DFT results

formula & case & theory & remark & highest H vibrational frequency in the harmonic approximation [cm-1] & Q$_{B}$(H) [e] \\
\hline
H at an O vacancy site in amorphous In Ge oxide with In and Ge in the atomic ratio 5:1 & charge -1, with H bonded to In at 1.83 Å, In at 2.06 Å, and 2.54 Å from the nearest O & DFT-r2SCAN & a learned potential made the glass; this method's wavenumbers just missed their lab check & 1529 & -0.45 \\